When NaCuO₂ in #63 (ion: Na, by: vacancy, directions: 1) is calculated with r²SCAN (on a learned potential's structures, which DFT didn't relax again where its forces were small, with any size correction from that potential's own relaxations), the Em(V_Na) is 0.01 eV.